At the r2SCAN meta-GGA level, a Zn atom (neighbours O at 1.98, 2.00, 2.11, 2.24, 2.29 and 2.47 Å; nearest metal Zn at 2.87 Å) in non-crystalline Ga-Zn oxide of metal composition Ga:Zn = 2:1 (defect-free, melt-quenched sample 3) (remark: not checked against measurements; a learned potential made the glass) shows an initial-state Zn 1s binding energy relative to the average for zinc in the defect-free film of 0.02 eV.